DFT results

1. SrTb₂O₄ (strontium terbium oxide) (Pnma, orthorhombic): DFT (r2SCAN) vibrational free energy (50 K) 51 meV/atom, vibrational free energy (100 K) 48 meV/atom, vibrational free energy (200 K) 36 meV/atom, vibrational free energy (298 K) 15 meV/atom, vibrational free energy (600 K) -89 meV/atom, vibrational free energy (1000 K) -285 meV/atom
2. YAg₂ intermetallic (I4/mmm, tetragonal): DFT (r2SCAN) vibrational free energy (50 K) 19 meV/atom, vibrational free energy (100 K) 12 meV/atom, vibrational free energy (200 K) -16 meV/atom, vibrational free energy (298 K) -56 meV/atom, vibrational free energy (600 K) -222 meV/atom, vibrational free energy (1000 K) -503 meV/atom
3. C₆H₁₀EuN₃O₁₁P₂ (C2/c, monoclinic): r2SCAN+rVV10 vibrational free energy (50 K) 176 meV/atom, vibrational free energy (100 K) 175 meV/atom, vibrational free energy (200 K) 169 meV/atom, vibrational free energy (298 K) 158 meV/atom, vibrational free energy (600 K) 103 meV/atom, vibrational free energy (1000 K) -11 meV/atom
4. CuCr2Te4 (Fd-3m): r2SCAN+rVV10 vibrational free energy (50 K) 26 meV/atom, vibrational free energy (100 K) 21 meV/atom, vibrational free energy (200 K) -1 meV/atom, vibrational free energy (298 K) -35 meV/atom, vibrational free energy (600 K) -181 meV/atom, vibrational free energy (1000 K) -435 meV/atom
5. ordered SiSe₁.₅S₀.₅ (Cm, monoclinic): r2SCAN+rVV10 vibrational free energy (50 K) 43 meV/atom, vibrational free energy (100 K) 38 meV/atom, vibrational free energy (200 K) 19 meV/atom, vibrational free energy (298 K) -10 meV/atom, vibrational free energy (600 K) -137 meV/atom, vibrational free energy (1000 K) -364 meV/atom
6. RbHgF₅ (rubidium mercury fluoride) (C2/m, monoclinic): DFT (r2SCAN) vibrational free energy (50 K) 38 meV/atom, vibrational free energy (100 K) 32 meV/atom, vibrational free energy (200 K) 11 meV/atom, vibrational free energy (298 K) -21 meV/atom, vibrational free energy (600 K) -158 meV/atom, vibrational free energy (1000 K) -398 meV/atom
7. ordered Ba₀.₂₅Sr₂.₇₅AlO₄F (P422, tetragonal): DFT (r2SCAN) vibrational free energy (50 K) 55 meV/atom, vibrational free energy (100 K) 53 meV/atom, vibrational free energy (200 K) 40 meV/atom, vibrational free energy (298 K) 19 meV/atom, vibrational free energy (600 K) -83 meV/atom, vibrational free energy (1000 K) -276 meV/atom
8. CrTiO₃ (chromium titanium oxide) (P1, triclinic): r2SCAN+U vibrational free energy (50 K) 74 meV/atom, vibrational free energy (100 K) 73 meV/atom, vibrational free energy (200 K) 68 meV/atom, vibrational free energy (298 K) 56 meV/atom, vibrational free energy (600 K) -15 meV/atom, vibrational free energy (1000 K) -164 meV/atom
9. CaGa₂Se₂S₂ (Cccm, orthorhombic): DFT (r2SCAN) vibrational free energy (50 K) 33 meV/atom, vibrational free energy (100 K) 29 meV/atom, vibrational free energy (200 K) 10 meV/atom, vibrational free energy (298 K) -20 meV/atom, vibrational free energy (600 K) -154 meV/atom, vibrational free energy (1000 K) -390 meV/atom
10. Ti2CdC (P63/mmc): DFT (r2SCAN) vibrational free energy (50 K) 56 meV/atom, vibrational free energy (100 K) 54 meV/atom, vibrational free energy (200 K) 42 meV/atom, vibrational free energy (298 K) 21 meV/atom, vibrational free energy (600 K) -80 meV/atom, vibrational free energy (1000 K) -271 meV/atom
11. La₂AgP₂O (C2/m, monoclinic): DFT (r2SCAN) vibrational free energy (50 K) 35 meV/atom, vibrational free energy (100 K) 31 meV/atom, vibrational free energy (200 K) 13 meV/atom, vibrational free energy (298 K) -16 meV/atom, vibrational free energy (600 K) -146 meV/atom, vibrational free energy (1000 K) -377 meV/atom
12. Ca₃Ga₂Sn₂SiO₁₂ (I4₁/acd, tetragonal): DFT (r2SCAN) vibrational free energy (50 K) 72 meV/atom, vibrational free energy (100 K) 71 meV/atom, vibrational free energy (200 K) 64 meV/atom, vibrational free energy (298 K) 50 meV/atom, vibrational free energy (600 K) -29 meV/atom, vibrational free energy (1000 K) -189 meV/atom